Simulation summary

a-SiO2 surface at a coverage of 4.1 OH/nm², band of the O-H stretch of OH bonded to Hf (one mode per cell) at the reacting site after the step (O)2HfCl2* + H2O → (O)2HfCl(OH)* + HCl (earlier: HfCl4 binds at O-H and loses Cl as HCl, then the grafted group loses Cl as HCl to another O-H), supercell cross-section 1.5 nm²; HSE06-D3(BJ) (remark: one small patch, and a learned potential made the glass; the product may have lower forms); avg. bond length (stretching bonds) 0.955 Å